formula  symmetry  case  experimental value  theory  remark  result
ordered Sn0.5Si0.5O2  C2221  -  -  SevenNet-l3i5+D3(BJ) (machine-learned potential)  -  cell volume per atom 15.3 Å³/atom
cubic perovskite BaMoO3  Pm-3m  neutral vacant molybdenum site, 40-atom host supercell, chemical potentials taken from the elemental phases  -  WC  doubtful: it includes the strain energy of another functional's geometry  E_form 2.38 eV
Mn1 Na1 P1  P4/nmm  -  -  SevenNet-l3i5 (machine-learned potential)  -  cell volume per atom 16.9 Å³/atom
Pt1 S3 Se1 Sn1  Ima2  neutral sulfur-on-platinum antisite defect, 24-atom host supercell, chemical potentials taken from the elemental phases  -  DFT (PBE)  -  E_form 2.85 eV
Ni2 Pd1  P-3m1  -  -  revPBE  -  net magnetic moment μ 0.56 μ_B/atom
(010)-oriented Al2 Ga1 P3 surface  Cc  17.5 Å thick film  -  optB88-vdW  -  electron affinity χ 4.38 eV
Bi1 Sb1 Se2 Te1  R3m  ultrathin sheet, 3 layers thick  -  HSE06 hybrid DFT  doubtful  ionisation energy 5.73 eV
In2SeS  P63mc  -  -  PET-OMat-S+D3(BJ) (machine-learned potential)  -  bulk modulus 32 GPa
In3AsSb2  P3m1  -  -  DFT (PBE)  doubtful  electronic density of states near the Fermi level (within about 0.4 eV) 0.055 states/eV per atom
Bi4 Cl1 Gd2 I1 O8  I4/mmm  -  -  DFT (PBEsol)  -  calculated electronic band gap 1.07 eV
Cu5 W1  P6322  -  -  DFT (PBEsol)  -  lattice parameter along the a axis 4.451 angstrom; lattice parameter c 8.540 angstrom; density 11.37 g/cm³; average nearest-neighbor distance ⟨dNN⟩ 2.556 angstrom; smallest interatomic separation 2.542 angstrom
Mo1 Nb1 Se4  -  ultrathin sheet  -  DFT-LDA  -  workfunction 5.76 eV
Nb1 Si4 Ti3  Pmmm  neutral silicon-on-titanium antisite defect (site 2 of 3), 32-atom host supercell, chemical potentials taken from the elemental phases  -  PET-OMAD-S (machine-learned potential)  -  E_form 1.17 eV
8H-SiC  P63mc  P substituting for Si (site 3 of 4), 4.17% P  undoped SiC (8H, P63mc): band gap = 2.86 eV (indirect, exciton gap)  DFT (PBE)  doubtful  calculated max. energy gap near EF 1.476 eV
FeB-type TiSi  Pnma  magnesium substitutional on titanium, 25% Mg substitution  -  DFT-LDA  -  electronic density of states near the Fermi level (within about 0.4 eV) 0.561 states/eV per atom
(010)-oriented ordered Mg0.25Cd0.75O surface  Amm2  12.9 Å thick film  -  r2SCAN meta-GGA  -  electron affinity χ 4.78 eV